Within rVV10, Pt4TiSSe9 in P3m1 (on the lattice of Hf4TiSSe9) is found to have a mean nearest-neighbour distance of 2.559 angstrom and an average distance from the Pt site to its 6 nearest neighbors of 2.561 angstrom.

GaMnRh2 in Fm-3m (moments at tetrahedral angles) was studied in DFT-PBEsol, where its mean nearest-neighbour distance equals 2.585 angstrom.

Within DFT-r2SCAN, Co2PdSn4 in C2/m (+1.6% equibiaxial strain in (100), other strain components zero) is found to have a mean nearest-neighbour distance of 2.652 angstrom, a minimum first-shell distance around Sn of 2.637 angstrom and a distance from Sn to its farthest first-shell neighbor of 3.275 angstrom.

Within DFT-r2SCAN, Pt5Co2Sn in I4/mmm (on the lattice of Ni5Co2Sn) is found to have a mean nearest-neighbour distance of 2.454 angstrom and an average distance from the Pt site to its 12 nearest neighbors of 2.561 angstrom.

Within DFT-r2SCAN, W3MoSi2 in Fmm2 (+2% uniaxial strain along [100], other dimensions held) is found to have a mean nearest-neighbour distance of 2.540 angstrom, a minimum first-shell distance around W of 2.559 angstrom and a distance from W to its farthest first-shell neighbor of 3.179 angstrom.

Within DFT-r2SCAN, MnCoP in P-62m (on the lattice of MnRhP) is found to have a mean nearest-neighbour distance of 2.430 angstrom and an average distance from the Co site to its 4 nearest neighbors of 2.375 angstrom.

F6Na2Ti in P-31m (at the lattice parameters of Ag2TiF6) was studied in DFT-PBEsol, where its mean nearest-neighbour distance equals 2.009 angstrom and its average distance from the Na site to its 6 nearest neighbors equals 2.409 angstrom.

CGe4Si4Sn in I-4m2 (+6.75% shear, axes [110] and [001]) was studied in DFT-r2SCAN, where its mean nearest-neighbour distance equals 2.278 angstrom, its minimum first-shell distance around Sn equals 2.542 angstrom and its distance from Sn to its farthest first-shell neighbor equals 2.588 angstrom.

Within DFT-r2SCAN, Ag8In3 in C2/m (+2.4% shear, axes [100] and [010]) is found to have a mean nearest-neighbour distance of 2.900 angstrom, a minimum first-shell distance around Ag of 2.889 angstrom and a distance from Ag to its farthest first-shell neighbor of 3.046 angstrom.

Within DFT-PBEsol, PdFeCl4 in I-4 (spins up-up-down-down) is found to have a mean nearest-neighbour distance of 2.238 angstrom.

CN3Ti2Zr2 in R-3m (at the lattice parameters of Hf2Zr2CN3) was studied in DFT-r2SCAN, where its mean nearest-neighbour distance equals 2.273 angstrom and its average distance from the Ti site to its 6 nearest neighbors equals 2.242 angstrom.

Within DFT-r2SCAN, Al3MoRu2 in P4/mmm (at the lattice parameters of Ti3MoRu2) is found to have a mean nearest-neighbour distance of 2.625 angstrom and an average distance from the Al site to its 8 nearest neighbors of 2.689 angstrom.

Within DFT-r2SCAN, Ag3CuS2 in I4_1/a (+1.6% equibiaxial strain in (001), other strain components zero) is found to have a mean nearest-neighbour distance of 2.339 angstrom, a minimum first-shell distance around Ag of 2.434 angstrom and a distance from Ag to its farthest first-shell neighbor of 2.865 angstrom.

Within DFT-PBEsol, Fe3Co3Ni2 in Fmmm (on the lattice of Fe3Co3Pd2) is found to have a mean nearest-neighbour distance of 2.560 angstrom and an average distance from the Ni site to its 12 nearest neighbors of 2.566 angstrom.

Within DFT-r2SCAN, C4H7I2NS2 in Cc (uniaxial ε_[010] = +2.4%, ε⊥ = 0) is found to have a mean nearest-neighbour distance of 1.411 angstrom, a minimum first-shell distance around N of 1.322 angstrom and a distance from N to its farthest first-shell neighbor of 1.464 angstrom.

Hg4SSeTe2 in Cm (at the lattice parameters of Cd4Te2SSe) was studied in DFT-PBEsol, where its mean nearest-neighbour distance equals 2.644 angstrom and its average distance from the Hg site to its 4 nearest neighbors equals 2.702 angstrom.

Mo2S6Ti in P-31m (at the lattice parameters of Hf2TiS6) was studied in r2SCAN+rVV10, where its mean nearest-neighbour distance equals 2.473 angstrom and its average distance from the Mo site to its 6 nearest neighbors equals 2.473 angstrom.

Within DFT-r2SCAN, Hf3Zr2In3 in Immm (on the lattice of Hf3Ti2In3) is found to have a mean nearest-neighbour distance of 2.997 angstrom and an average distance from the Zr site to its 12 nearest neighbors of 3.079 angstrom.

Within DFT-r2SCAN, paramontroseite O2V (uniaxial ε_[001] = +2%, ε⊥ = 0) is found to have a mean nearest-neighbour distance of 1.851 angstrom, a minimum first-shell distance around O of 1.844 angstrom and a distance from O to its farthest first-shell neighbor of 2.090 angstrom.

OSc2Zn in R-3m (at the lattice parameters of MgSc2O) was studied in DFT-r2SCAN, where its mean nearest-neighbour distance equals 2.493 angstrom and its average distance from the Zn site to its 12 nearest neighbors equals 3.173 angstrom.

As3In7P2Sb2 in R3m (uniaxial ε_[0001] = +1.5%, ε⊥ = 0) was studied in DFT-r2SCAN, where its mean nearest-neighbour distance equals 2.653 angstrom, its minimum first-shell distance around Sb equals 2.766 angstrom and its distance from Sb to its farthest first-shell neighbor equals 2.862 angstrom.

Ir4Mg3Si in I4/mmm (on the lattice of Ir4Zn3Si) was studied in DFT-r2SCAN, where its mean nearest-neighbour distance equals 2.560 angstrom and its mean radius of the first coordination shell around the magnesium site equals 2.726 angstrom.

Rb2SnTe4Zn in I-42m (at the lattice parameters of Rb2CdSnTe4) was studied in DFT-PBEsol, where its mean nearest-neighbour distance equals 2.966 angstrom and its average distance from the Zn site to its 4 nearest neighbors equals 2.720 angstrom.

Within DFT-HSE06, F5GeK2NaO in I4mm (+2.25% equibiaxial strain in (110), other strain components zero) is found to have a mean nearest-neighbour distance of 2.092 angstrom, a minimum first-shell distance around K of 2.938 angstrom and a distance from K to its farthest first-shell neighbor of 3.071 angstrom.